DFT results

Within rev-vdW-DF2//r2SCAN+rVV10, (cyclopentadienyl)indium adsorbed on a full inhibitor layer of butanethiol (bound by BuSH → C4H9S* + ½ H2; 5.6 per nm²), less one molecule per cell, on TiN (100), bare (1.78 nm² cell) (remark: not checked against measurements; its electronic state is in doubt; the reference layer relaxed to a lower form) is found to have a molecular E_ads, negative for exothermic adsorption of -0.34 eV.
Si(NCO)4 adsorbed on a full inhibitor layer of (dimethylamino)trimethylsilane (bound by SiMe3(NMe2) + H* → SiC3H9* + C2H7N; 0.7 per nm²) on SiOCH model surface of methylated a-SiO₂ (2.8 Si-CH₃/nm², 1.4 OH/nm²) (1.45 nm² cell) was studied in HSE06-D3(BJ)//r2SCAN+rVV10 (remark: not checked against measurements; one patch of a glass that a learned potential made; the slab may have a lower form), where its molecular E_ads, negative for exothermic adsorption equals -0.85 eV.
Within rev-vdW-DF2//r2SCAN+rVV10, tetrakis(dimethylamido)zirconium adsorbed on a full inhibitor layer of butanethiol (bound by BuSH → C4H9S* + ½ H2; 6.1 per nm²), less one molecule per cell, on bare W(110) (1.48 nm² cell) (remark: not checked against measurements; the reference layer relaxed to a lower form) is found to have a molecular E_ads, negative for exothermic adsorption of -0.59 eV.
Within ωB97M-V//r2SCAN+rVV10, (cyclopentadienyl)trimethoxohafnium adsorbed on a full inhibitor layer of acetic acid (bound by AcOH + OH* → C2H3O2* + H2O; 6.7 per nm²) on amorphous HfO₂ with 6.7 OH/nm² (1.19 nm² cell) (remark: not checked against measurements; one patch of a glass that a learned potential made) is found to have a molecular E_ads, negative for exothermic adsorption of -0.98 eV.
Bis(acetylacetonato)dicarbonylruthenium adsorbed on a full inhibitor layer of butanethiol (bound by BuSH → C4H9S* + ½ H2; 6.1 per nm²) on pristine Cu(111) (1.48 nm² cell) was studied in optB88-vdW//r2SCAN+rVV10 (remark: not checked against measurements), where its molecular E_ads, negative for exothermic adsorption equals -0.63 eV.
Within optB88-vdW//r2SCAN+rVV10, H2 adsorbed on amorphous Al2O3 with 7.2 OH per nm², carrying the product of O-H* + Ru(acac)2(CO)2 → O-Ru(acac)(CO)2* + Hacac (2.22 nm² cell) (remark: not checked against measurements; one patch of a glass that a learned potential made; the slab has a lower form) is found to have a molecular E_ads, negative for exothermic adsorption of -0.62 eV.
Within rev-vdW-DF2//r2SCAN+rVV10, PH3 adsorbed on Si₀.₅Ge₀.₅(100)-(2×1) slab with one Cl adsorbed on each atom of the surface dimers (1.22 nm² cell) (remark: not checked against measurements; one random arrangement of the alloy) is found to have a molecular E_ads, negative for exothermic adsorption of -0.14 eV.
Within rev-vdW-DF2//r2SCAN+rVV10, bis(acetylacetonato)dioxomolybdenum adsorbed on Si(100)-(2×1), with one H on each dimer atom (2.36 nm² cell) (remark: not checked against measurements) is found to have a molecular E_ads, negative for exothermic adsorption of -0.76 eV.
Within rev-vdW-DF2//r2SCAN+rVV10, (tert-butylimido)tris(dimethylamido)tantalum adsorbed on a full inhibitor layer of butanethiol (bound by BuSH → C4H9S* + ½ H2; 5.7 per nm²) on bare Ru(0001) (1.57 nm² cell) (remark: not checked against measurements) is found to have a molecular E_ads, negative for exothermic adsorption of -0.65 eV.
Dicarbonyl(cyclopentadienyl)cobalt adsorbed on a full inhibitor layer of (dimethylamino)trimethylsilane (bound by SiMe3(NMe2) → SiC5H14N* + ½ H2; 2.0 per nm²), less one molecule per cell, on pristine Co(0001) (1.47 nm² cell) was studied in rev-vdW-DF2//r2SCAN+rVV10 (remark: not checked against measurements), where its molecular E_ads, negative for exothermic adsorption equals -2.72 eV.
(tert-butylimido)tris(dimethylamido)tantalum adsorbed on a full inhibitor layer of aniline (bound by aniline → C6H6N* + ½ H2; 2.6 per nm²) on pristine Mo(110) (1.54 nm² cell) was studied in optB88-vdW//r2SCAN+rVV10 (remark: not checked against measurements), where its molecular E_ads, negative for exothermic adsorption equals -1.12 eV.